Simulation summary

DFT-PBEsol run on Al5CuRu2IrCo [Pm] finished: density of states within about 0.2 eV of the Fermi level = 0.323 states/eV per atom, spin polarisation near the Fermi level = -1.44 %, largest spin moment on one atom = 0.194 μB
HSE06@PBE run on Ga2InAlO6 [P-3m1], +1.5% biaxial strain in the (10-10) plane finished: calculated band gap = 3.38 eV
revPBE+D3(BJ) run on In4PAs2Sb [Cm], -2.25% biaxial strain in the (001) plane finished: volume = 28.3 Å³/atom
r2SCAN+D3(BJ) run on SnZnO2 [P4mm] (remark: doubtful) finished: hole mass (harmonic mean over directions) = 1.079 m_e
MACE-MPA-0 (machine-learned potential) run on AuBS2 [I-42d] (remark: without LO-TO splitting) finished: highest zone-center phonon frequency = 471 cm-1
DFT-PBE run on Sn4GaV6 [R-3m] finished: lattice constant a = 5.599 Å, lattice constant c = 21.71 Å
HSEsol run on ZnIn2SiO6 [P-6m2] finished: calculated smallest direct gap = 0.527 eV
GFN1-xTB (tight binding) run on 2H-SiC [P63mc], -2.25% uniaxial strain along [11-20] finished: mean electron effective mass = 0.55 m_e; vs measured: unstrained SiC (alpha, wurtzite, P63mc): electron mass = 0.6 m_e (300 K)
hybrid DFT (HSE06) run on BiSb2S3 [P3m1] finished: calculated band gap = 0.16 eV
DFT-PBEsol run on TiSe2, 2D sheet, -1% biaxial strain in its plane finished: work function = 5.32 eV
LAK run on BiAlPb2O6 [P4/mmm] finished: volume = 13.4 Å³/atom
DFT (LDA) run on MgCdSSe [P3m1], +0.5% biaxial strain in the (11-20) plane finished: mean electron effective mass = 0.14 m_e
PBE+D3(BJ) run on In4Te2SeS [P3m1], -2% biaxial strain in the (0001) plane (remark: without LO-TO splitting) finished: highest zone-center phonon frequency = 244 cm-1
rev-vdW-DF2 run on SnGeSe2 [Pmn21] finished: formation energy = -0.35 eV/atom
DFT (LDA) run on MoW2Se6, 2D sheet finished: ionization energy = 5.44 eV
DFT-PBE run on Mo [I4/mmm] (remark: doubtful) finished: highest zone-centre vibration of the computed cell = 271.5 cm⁻¹